HSE06 gives a Ti interstitial defect (Tiᵢ) in monoclinic ordered Ga₀.₁₂₅Al₀.₈₇₅N (Cm) (ordered alloy) a closest titanium–nitrogen distance, charge state +4 of 1.79 Å, a closest titanium–nitrogen distance, charge state +3 of 1.83 Å, a closest titanium–nitrogen distance, charge state +2 of 2.01 Å, a closest titanium–nitrogen distance, charge state +1 of 2.12 Å, a closest titanium–gallium distance, charge state 0 of 2.23 Å and a closest titanium–gallium distance, charge state -2 of 2.05 Å.